{"compound": "Sn2GeSiO8", "space_group": "R3m", "method": "LAK", "average electron effective mass [m_e]": 0.42}
{"compound": "ordered Ge₀.₅Si₂.₅N₄", "space_group": "Pm, #6", "system": "biaxial ε_∥ = -0.75%, (100) plane", "method": "MACE-MPA-0 (machine-learned potential)", "strain energy E_s [meV atom⁻¹]": 1.707, "mean in-plane stress (negative in compression) [GPa]": -3.389}